At the PBEsol0 level, SrFe₂O₆ in P3̄1m (with the lattice vectors of SrRu₂O₆) shows a theoretical band gap of 2.29 eV. According to HSE06 hybrid DFT, half-Heusler HfIrSb in F4̄3m has a theoretical band gap of 1.72 eV. At the r2SCAN meta-GGA level, SrPbV2O8 in P-3 shows a density of 4.618 g/cm³, a mean distance to the nearest neighbour of 1.811 Å, a lattice constant a of 5.545 Å, a lattice constant c of 7.086 Å and a mean distance from the Pb site to its 6 nearest neighbours of 2.137 Å. At the vdW-DF-cx level, stannite Cu₂HgGeTe₄ (remark: doubtful: it includes the strain energy of another functional's geometry) shows a formation energy of -0.04 eV/atom.